{"formula": "aluminum nitride", "sg": "F-43m", "case": "Li interstitial at the (111) ISF, q = +1", "xc": "PBEsol on rescaled r2SCAN geometries (VASP)", "remark": "not checked against measurements; uncertain by about 0.02 eV from the potential step across the fault", "minimum segregation energy over sites in the planar fault, for the side of the polar fault on which the defect has the lower energy, negative if bound to the fault [eV]": 0.477, "dopant segregation energy at the most favorable site near the fault, taken from the side of the polar fault with the lower dopant energy, negative values meaning segregation is favored [eV]": 0.003}
{"formula": "zinc-blende GaAs", "sg": "F-43m", "case": "Tc on Ga's site, charge 0, atom: Ga with 4 As at 2.45 to 2.47 Å, 4.0 Å from the defect", "xc": "HSE06 ΔSCF on r2SCAN geometries", "remark": "such values missed their lab check, which had only other elements; one k-point can split like atoms by about 0.3 eV", "EB(Ga 2p) − EB(Ga 2p, perfect crystal) [eV]": -0.09}
{"formula": "Si DB backed by three Si atoms near the Si(001)/HfSiO4 interface", "case": "0.5 Å into the Si from interface 2, the lower (001) face of Si against HfSiO4, total charge -1, reaction: Si-H + H in a bond of the channel → bare Si + H2", "xc": "HISS + transition-state theory with a kT/h prefactor", "remark": "one path at one site in one model; the bonds that change differ from those named; the same calculation in HSE06 missed its lab check", "log10 of the zero-point-energy-corrected forward reaction frequency in Hz (s⁻¹) at 125 °C": -5.4, "log10 of the zero-point-energy-corrected forward reaction frequency in Hz (s⁻¹) at 400 °C": 2.3, "log10(k_rev/s⁻¹) with zero-point energy correction at 125 °C": -0.4, "log10(k_rev/s⁻¹) with zero-point energy correction at 400 °C": 5.3}
{"formula": "gaseous TaCl(OH)", "case": "name: chloro(hydroxo)tantalum", "xc": "binary-encounter-Bethe (BEB) theory on G0W0 levels//ωB97X-D3(BJ)", "remark": "not checked against measurements; a ground state's spin is unsure", "total EI cross section (50 eV) [Å²]": 11.3, "total EI cross section (70 eV) [Å²]": 11.6, "total EI cross section (100 eV) [Å²]": 11.1, "total EI cross section (200 eV) [Å²]": 8.65, "total EI cross section (500 eV) [Å²]": 5.04, "total EI cross section (1000 eV) [Å²]": 3.05}
{"formula": "Al(hfac)I2 adsorbed on Al/Cu-terminated θ-CuAl2(101)", "case": "hfac: hexafluoroacetylacetonate", "xc": "detailed balance with unit sticking on rev-vdW-DF2", "remark": "this method missed its lab check on binding energies; some starts fell apart, so it may be short-lived", "log10(k_des/s⁻¹) at 200 °C": -0.9, "log10(k_des/s⁻¹) at 300 °C": 2.5, "log10(k_des/s⁻¹) at 400 °C": 4.9}
{"formula": "gaseous MoH5", "case": "name: molybdenum pentahydride", "xc": "G0W0@ωB97X-D3(BJ)//ωB97X-D3(BJ)", "remark": "not checked against measurements", "negative of the energy of occupied level 7 relative to vacuum, counted from the highest, degenerate levels grouped [eV]": 13.4}
{"formula": "wurtzite AlN(0001) film sandwiched between two Pt(111) electrodes under short-circuit boundary conditions", "case": "8 cation planes thick, fcc Pt strained to fit the film, single domain, with 1/3 F added for each outermost cation at its top interface, polarized away from the top interface", "xc": "RPBE on r2SCAN+rVV10 geometries", "remark": "not checked against measurements; an interface reacted; an electrode reconstructed in the reference capacitor", "change in conduction band offset at the top electrode relative to the stoichiometric interface [eV]": -0.39}
{"formula": "gaseous AsCl2(OiPr)", "case": "name: dichloro(isopropoxy)arsine", "xc": "binary-encounter-Bethe (BEB) theory on Hartree-Fock orbitals with an ωB97M-V threshold", "remark": "not checked against measurements", "electron collisional ionisation rate coefficient in a Maxwellian plasma with kT_e = 2 eV [m³/s]": 2.4e-16, "electron collisional ionisation rate coefficient in a Maxwellian plasma with kT_e = 3 eV [m³/s]": 2.5e-15, "electron collisional ionisation rate coefficient in a Maxwellian plasma with kT_e = 5 eV [m³/s]": 1.9e-14, "electron collisional ionisation rate coefficient in a Maxwellian plasma with kT_e = 10 eV [m³/s]": 1.1e-13}
{"formula": "C", "sg": "Fd-3m", "case": "Mg on C's site next to N on C's site, charge 0, spin 1/2, about Cs symmetry, nucleus: C with 4 C at 1.48 to 1.55 Å, 1.48 Å from the atom with the most spin", "xc": "PBEsol on HSE06 geometries", "remark": "not a gapped ground state in this method", "isotropic ¹³C hyperfine coupling constant [MHz]": -10.1, "¹³C anisotropic hyperfine parameter b (A∥ = a + 2b) [MHz]": 1.48, "atomic spin population (Voronoi partitioning) [electrons]": 0.006}
{"formula": "α-cristobalite SiO2(101) with 4.9 single silanols per nm²", "case": "etch step (*NH)2(*O)SiF + CH3F(g) → (*NH)2SiF2 + *OCH3 (CH3F breaking the Si-O back bond; NH in place of two of the site's O neighbours), 1.63 nm² cell", "xc": "r2SCAN+rVV10", "pre-reaction highest occupied energy level of the slab with respect to vacuum [eV]": -7.32, "LUMO level of the slab before the etch step (E_vac = 0) [eV]": -1.47, "E_HOMO of the reacted slab (E_vac = 0, any gas product removed) [eV]": -7.27, "vacuum-aligned lowest unoccupied level of the product slab, free of gaseous products [eV]": -1.39}
{"formula": "3C-SiC", "sg": "F-43m", "case": "Ge on C's site, neutral", "xc": "HSE06 (partly with r2SCAN force constants) + T-matrix", "remark": "not checked against measurements", "lowest resonant phonon-scattering frequency, sharp or broad, from the scattering phase shifts [THz]": 5.3}
{"formula": "titanium monosilicide", "sg": "Pnma", "case": "Bi diffusion by exchange with a vacancy, on the Si site, paired with a V_Si, axes b < c < a", "xc": "DFT-r2SCAN", "remark": "not checked against measurements; an upper bound; activation energies built on it missed their lab check", "energy barrier for migration parallel to [010] [eV]": 3.79, "upper limit on the migration energy for diffusion in all three dimensions [eV]": 4.51, "highest saddle-point energy for solute jumps, relative to the most stable solute–vacancy pair [eV]": 0.37}